Computed values

1. NiPtAu2Ag4 (Pm), -3% biaxial strain in the (001) plane: DFT-r2SCAN longest Au bond length in the first coordination shell 3.008 Å, strain perpendicular to the (001) plane 2.871 %